W substituting for Al at the Σ3 (112)[1-10] symmetric tilt grain boundary in CsCl-type RuAl, 1.15 solute atoms per nm²; r2SCAN meta-GGA (remark: not checked against measurements); segregation energy from the same sort of site in bulk RuAl (negative if bound) (most stable site): -0.26 eV